formula & space group & case & method & result \\
\hline
Ba2CuNSe & P4/mmm & - & HSE06 hybrid DFT & V/N 24.3 Å3/atom \\
YAgTe2 & P3m1 & - & r²SCAN+rVV10 & magnetization M 0.00 μB per atom \\
CaTiN$_2$ & I$\bar{4}$2d & (101)-oriented surface & r2SCAN meta-GGA & surface energy γ 1.69 J/m^2 \\
Os4AlSi3 & P4/mmm & (111) surface & DFT (PBEsol) & surface energy γ 2.43 J/m^2 \\